Mo (molybdenum) in #229, O atoms randomly occupying interstitial sites, defect-to-lattice-site ratio 6.0:100
functional: PBEsol
remark: not fully relaxed
typical spacing from one oxygen atom to the closest other oxygen atom: 3.38 Å
typical nearest-neighbor distance from O to Mo: 1.97 Å
typical spacing from one molybdenum atom to the closest other molybdenum atom: 2.62 Å

Al3Zr (zirconium trialuminide) in #139, O atoms randomly occupying interstitial sites, D0_23 structure, 5.8 defects per 100 lattice sites
functional: PBEsol
typical spacing from one oxygen atom to the closest other oxygen atom: 3.31 Å
typical nearest-neighbor distance from O to Zr: 2.18 Å
typical nearest-neighbor distance from O to Al: 1.83 Å
typical spacing from one zirconium atom to the closest other zirconium atom: 3.96 Å
typical nearest-neighbor distance from Zr to Al: 2.81 Å
typical spacing from one aluminum atom to the closest other aluminum atom: 2.84 Å

NiSi2 (nickel disilicide) in #225, O atoms randomly occupying interstitial sites, defect-to-lattice-site ratio 5.8:100
functional: PBEsol
remark: not fully relaxed
typical spacing from one oxygen atom to the closest other oxygen atom: 3.31 Å
typical nearest-neighbor distance from O to Ni: 1.92 Å
typical nearest-neighbor distance from O to Si: 1.69 Å
typical spacing from one nickel atom to the closest other nickel atom: 3.67 Å
typical nearest-neighbor distance from Ni to Si: 2.28 Å
typical spacing from one silicon atom to the closest other silicon atom: 2.57 Å

W2N (ditungsten nitride) in #141, randomly distributed substitutional O on N sites, 3.1 defects per 100 lattice sites, i.e. 9% of the N sublattice
functional: PBEsol
typical spacing from one oxygen atom to the closest other oxygen atom: 4.70 Å
typical nearest-neighbor distance from O to N: 2.78 Å
typical nearest-neighbor distance from O to W: 2.13 Å
typical spacing from one nitrogen atom to the closest other nitrogen atom: 2.83 Å
typical nearest-neighbor distance from N to W: 2.10 Å
typical spacing from one tungsten atom to the closest other tungsten atom: 2.71 Å

Al3Sc (scandium trialuminide) in #221, O atoms randomly occupying interstitial sites, defect-to-lattice-site ratio 5.8:100
functional: PBEsol
typical spacing from one oxygen atom to the closest other oxygen atom: 3.74 Å
typical nearest-neighbor distance from O to Sc: 2.12 Å
typical nearest-neighbor distance from O to Al: 1.83 Å
typical spacing from one scandium atom to the closest other scandium atom: 4.02 Å
typical nearest-neighbor distance from Sc to Al: 2.84 Å
typical spacing from one aluminum atom to the closest other aluminum atom: 2.84 Å

a-Mo54Si36O10, from a melt-quench simulation
functional: PBEsol
remark: a learned potential made the glass
representative O-to-nearest-O distance: 2.48 Å
typical nearest-neighbour distance from O to Si: 1.81 Å
typical nearest-neighbour distance from O to Mo: 2.04 Å
representative Si-to-nearest-Si distance: 2.53 Å
typical nearest-neighbour distance from Si to Mo: 2.47 Å
representative Mo-to-nearest-Mo distance: 2.62 Å

Ru2Al3 in #139, O atoms randomly occupying interstitial sites, defect-to-lattice-site ratio 3.0:100
functional: PBEsol
typical spacing from one oxygen atom to the closest other oxygen atom: 4.76 Å
typical nearest-neighbor distance from O to Ru: 2.05 Å
typical nearest-neighbor distance from O to Al: 1.75 Å
typical spacing from one ruthenium atom to the closest other ruthenium atom: 3.02 Å
typical nearest-neighbor distance from Ru to Al: 2.49 Å
typical spacing from one aluminum atom to the closest other aluminum atom: 2.74 Å

a-Mo30Si45O25, from a melt-quench simulation
functional: PBEsol
remark: its elements have begun to separate, so it may depend on the cell's size; a learned potential made the glass
representative O-to-nearest-O distance: 2.56 Å
typical nearest-neighbour distance from O to Mo: 3.41 Å
typical nearest-neighbour distance from O to Si: 1.64 Å
representative Mo-to-nearest-Mo distance: 2.70 Å
typical nearest-neighbour distance from Mo to Si: 2.46 Å
representative Si-to-nearest-Si distance: 2.51 Å